Simulation summary

Task: estimate the r2SCAN+rVV10 result for β-Si3N4(10-10) with 4.5 NH2 and 4.5 NH per nm², after adsorbing 6.0 HF per nm² (1.32 nm^2 surface supercell) (remark: from a provisional projection).
Answer: average F–Si ICOHP of added F bonded to 1 Si -8.36 eV and mean BO(F–Si) by ICOBI, added F bonded to 1 Si 0.61